Simulation summary

[RPBE at r²SCAN's lattice] CaF2 (Fm-3m), interstitial F next to interstitial H, charge 0, C3v symmetry: H...F separation between the hydrogen of the defect and the closest acceptor it points towards = 1.322 Å, F–H bond length at the defect = 1.004 Å